Formula & Symmetry & Case & Theory & Result \\
\hline
(0 1 0) ordered CdS$_{0.75}$Se$_{0.25}$ surface & C2/m, No. 12 & thickness t = 3.9 Å & HSE06 & electron affinity 4.00 eV \\
(1 1 1) Br$_6$PoRb$_2$ surface & Fm-3m, No. 225 & thickness t = 18.7 Å & HSE06 & ionization potential 6.99 eV \\